Simulation summary

Calculations on a Zn atom (bonded to 4 O; 3.16 Å from the defect) at interstitial H (charge -1; as a hydroxyl; nearest metals Ga at 2.3 Å, Ga at 2.5 Å, Ga at 2.6 Å, Zn at 3.1 Å and Zn at 3.1 Å) in a-GaZnO (Ga:Zn = 1:2) with HSE06 on r²SCAN geometries (remark: such values missed their lab check; a learned potential made the glass; metals trap two of the electrons, and in HSE06 such forms are almost never as stable as charge +1) yield a quadrupole coupling C_Q of ⁶⁷Zn of 19.8 MHz. Calculations on an Ir(111) substrate with a pseudomorphic Mo coating with r²SCAN+rVV10 (remark: this method missed its lab check on wetting) yield an energy per atom to add monolayer 1 from the unstrained bulk metal (negative if it wets) of 0.00 eV, an energy per atom to add monolayer 2 from the unstrained bulk metal of 0.34 eV, an energy per atom to add monolayer 3 from the unstrained bulk metal of 0.40 eV, a change in surface energy from the first monolayer, against the bulk metal of -0.01 J/m², a binding energy per atom of the first monolayer against free atoms (positive if bound) of 5.99 eV and an energy per atom to bury the first monolayer under the substrate's top layer of -0.89 eV. With DFT (PBEsol), we obtain for (0001) cleavage through a layer of substitutional Ti on Co sites in cobalt (Co) (No. 194) (4.78 Ti atoms/nm² (1 per 4 primitive surface cells), charge-neutral supercell, cleaved between atomic layers 1.98 Å apart) a rigid separation energy (at a rigid opening of 2.2 Å) of 4.731 J/m² and a rigid separation energy (rigidly separated, far apart) of 5.134 J/m². Calculations on a Ga atom (bonded to 4 O; 4.00 Å from the defect) at an O vacancy (charge +2; the missing O was bonded to 3 In and 1 Zn; nearest metals Zn at 1.7 Å, In at 2.2 Å, In at 2.3 Å, Ga at 3.1 Å and Ga at 3.3 Å) in InGaZnO4 in the amorphous state with HSE06 on r²SCAN geometries (remark: such values missed their lab check; a learned potential made the glass; includes a lasting rearrangement of the glass) yield a quadrupole coupling C_Q of ⁷¹Ga of 23.4 MHz. With DLPNO-CCSD(T)/CBS//B3LYP-D4 plus ωB97M-V/SMD solvation, we obtain for Ge-H bond cleavage in GeH(SiH3)F-H (SiGe cluster model) by aqueous HF (3 added explicit waters, c(etchant) = 1 mol/L, along the associative path) (remark: this method missed its lab check) a Gibbs energy of the reactant complex relative to the separated reactants (25 °C) of 28.3 kJ/mol, a Gibbs energy of the intermediate relative to the separated reactants (adduct, 25 °C) of 59.8 kJ/mol, a Gibbs energy of the second transition state relative to the separated reactants (Ge-H breaks and 2 H transfers, 25 °C) of 146.5 kJ/mol and a Gibbs energy of the product complex relative to the separated reactants (25 °C) of 4.7 kJ/mol. Calculations on the extrinsic stacking fault on (0001) in ZnS (P63mc) with r2SCAN meta-GGA yield an expansion normal to the fault of -0.026 Å and a step in an electron's potential energy across the fault (going towards the cation face) of -0.032 eV. Calculations on the reaction O-H* + MoO2Cl2 → O-MoO2Cl* + HCl at a full inhibitor layer of 1-octanethiol (bound by OctSH + OH* → C8H17S* + H2O; 4.5 per nm²) on a-Al2O3 (7.2 OH/nm²) (A = 1.11 nm², P = 10 Pa) with transition-state theory on HSE06-D3(BJ)//r²SCAN+rVV10 (remark: not checked against measurements; an unconfirmed saddle; one patch of a glass that a learned potential made; the slab has a lower form; with estimated vibrations) yield a log10 of the rate constant of the reaction from the adsorbed state in s⁻¹ (400 °C) of 1.9. With HSE06 ΔSCF on r²SCAN+rVV10 geometries, we obtain for a surface Si atom (bonded to 3 O, and to S of the adsorbate; 1.8 Å below the adsorbate-free surface's top heavy atom) beside the adsorbed product of the step OH* + EtSH → SEt* + H2O on (101) surface of α-cristobalite SiO2 with a single-silanol density of 4.9 nm⁻² (θ = 0.61 nm⁻²) (remark: its lab check passed, but had no case like this; the product may have lower forms) a core-level Si 2p3/2 binding energy (from the vacuum level of the adsorbate-free surface, calibrated to one measured line) of 108.41 eV and a core-level Si 2p3/2 binding-energy shift (relative to the substrate's own line) of -0.28 eV. With r²SCAN+rVV10, we obtain for the etch step (*Si)2(*SiF)SiF + HF(g) → (*Si)2SiF2 + *SiHF (HF breaking the Si-Si dimer bond; biaxially strained by +2%) on F-terminated Si(100)-(2×1) (one F per dimer atom) (computational cell spanning 1.23 nm² in the surface plane) a length of the new Si-F bond in the product of 1.59 Å and a length of the new Si-H bond in the product of 1.48 Å. Calculations on amorphous 1:1:4 indium-gallium-zinc oxide (quenched, defect-free, sample ID 2) with r²SCAN ΔSCF (remark: such values missed their lab check; a learned potential made the glass) yield a change in the mean binding-energy difference O 1s less In 3d (relative to crystalline In2O3) of 0.20 eV, a change in the mean binding-energy difference O 1s less Ga 2p (relative to crystalline β-Ga2O3) of -0.42 eV and a change in the mean binding-energy difference O 1s less Zn 2p (relative to crystalline ZnO) of -0.30 eV. Calculations on the gas-phase reaction PH2(NMe2) → PH3 + MeN=CH2 with ωB97M-V//PBE0-D3(BJ) (remark: not checked against measurements) yield an activation enthalpy at 298 K (one step) of 331.0 kJ/mol, a Gibbs energy of activation at 298 K and 1 bar (one step) of 332 kJ/mol, a Gibbs energy of activation at 500 K and 1 bar (one step) of 333 kJ/mol and a Gibbs energy of activation at 700 K and 1 bar (one step) of 334 kJ/mol. With optB88-vdW//rev-vdW-DF2, we obtain for CH3C(O)CHC(CH2)O adsorbed on Rh(111) precovered with 15.9 Si per nm² (1.57 nm² cell) (remark: the same calculation in rev-vdW-DF2 missed its lab check on clean surfaces) a formation energy (against CH4(g), H2O(g) and H2(g)) of 4.18 eV. With r²SCAN + Boltzmann transport with a constant mean free path, we obtain for BaZnPb (P63/mmc) (r2SCAN structure) (remark: this method missed its lab check; so anisotropic that a polycrystal's value can lie far from the mean) an apparent carrier density from the size of the mean Hall coefficient at 295 K of 0.113 ×10²² cm⁻³ and a Hall mobility at 295 K per nm of mean free path of 4.43 cm²/(V s). Calculations on the gas-phase dissociative ionization e⁻ + RhMeF → RhMe⁺ + F + 2 e⁻ with r²SCAN-D4//ωB97X-D3(BJ) (remark: not checked against measurements) yield a thermochemical threshold energy at 0 K of 11.97 eV. With r2SCAN meta-GGA, we obtain for Si-doped monoclinic Hf0.5Zr0.5O2 (P21/c) with 3.12% of cation sites doped and uncompensated O vacancies on 1.56% of O sites (relaxed lattice parameters and positions (zero stress), one Zr16Hf15SiO63 SQS, no configurational averaging) (remark: not checked against measurements) an energy relative to the polar Pca21 phase of -39.7 meV per formula unit. Calculations on Fe incorporated on the In sublattice in In3AlAs4 (No. 215) (ordered alloy, chemical potentials referenced to the elemental phases) with HSE06 hybrid DFT (remark: a hybrid suits this metal reservoir poorly; not checked against measurements) yield a formation energy with Fermi level in mid gap of 0.95 eV, a most stable charge with Fermi level in mid gap of -1 e, a formation energy with Fermi level at valence band top (charge 0) of 1.05 eV and a formation energy with Fermi level at valence band top (charge -1) of 1.47 eV.